Task: estimate the HSE06 hybrid DFT result for C on O's site with added H near the interface of amorphous Al2O3 on amorphous InGaZnO4 (1.2 Å into the amorphous InGaZnO4 from interface 1) (remark: one site in one model).
Answer: total spin magnetic moment (q = +4) 1 μB and maximum on-site spin moment from Hirshfeld partitioning, on C, charge state +4 0.31 μB

Q: What does HSE06 hybrid DFT give for B occupying a lattice site of Si with additional H near the interface between a film of Si3N4 and its Si(001) substrate (d_int = 0.7 Å (in Si, from interface #1)) (remark: one site in one model)?
A: The total spin magnetic moment (q = 0) is 0.00 μB.